Formula & Symmetry & System & Functional & Remark & Result \\
\hline
Ba2Bi2Te5 & P-3m1 & - & rVV10 & - & energy of formation -0.6 eV/atom \\
beta-ZrSi & Cmcm & - & SevenNet-l3i5 (machine-learned potential) & - & elastic Debye temperature 425.0 K \\
Ba$_{3}$WO$_{6}$ & R$\bar{3}$ & +1.6% biaxial strain in the (0001) plane & PBEsol & - & volume 18 Å³/atom \\
Nb8As3P5 & Cm & +1% biaxial strain in the (001) plane & PBEsol & - & energy relative to the unstrained cell 2.970 meV/atom; mean in-plane stress, positive in tension 2.937 GPa \\
Pb$_{2}$ZrNbO$_{6}$ & P4/mmm & started as P4/mmm & PBE & - & density of states within about 0.2 eV of the Fermi level 0.367 states/eV per atom \\
CoAl & R$\bar{3}$m & spins ferromagnetic & PBE & - & net moment 0.3 μB/atom \\
Sr$_{2}$InSbO$_{6}$ & P4/mmm & - & PBEsol & - & volume 14 Å³/atom \\
PdGa$_{2}$Si$_{2}$ & P$\bar{3}$m1 & - & LDA & - & density 5.963 g/cm³; mean distance to the nearest neighbour 2.457 Å; lattice constant a 3.632 Å; lattice constant c 7.363 Å; mean distance from the Ga site to its 7 nearest neighbours 2.652 Å \\
KMnTa$_{2}$O$_{7}$ & Pmc2$_{1}$ & - & PBE+U & - & net moment 0.4 μB/atom \\
PbB$_{2}$GeO$_{6}$ & R$\bar{3}$ & - & SevenNet-0 (machine-learned potential) & without LO-TO splitting & top optical phonon 1184 cm-1 \\
InBPAs & R3m & - & PET-MAD-S 1.6 (machine-learned potential) & - & elastic constant C11 168.2 GPa; elastic constant C12 67.45 GPa; elastic constant C13 9.73 GPa; elastic constant C33 72.42 GPa; elastic constant C44 -3.40 GPa \\
CuSbOSe & R3m & - & GW (G0W0 from PBE) & - & calculated smallest direct gap 1.544 eV \\